## LiCaBi in Pnma
r²SCAN+rVV10 results
electric field gradient (EFG) V$_{zz}$ at lithium nuclei: 0.023 ×10²¹ V/m²
η of the EFG at Li: 0.41
absolute value of eQV_zz/h at the lithium nucleus: 0.023 MHz
highest-frequency Li NQR line: 0.012 MHz
electric field gradient (EFG) V$_{zz}$ at calcium nuclei: 0.91 ×10²¹ V/m²
η of the EFG at Ca: 0.35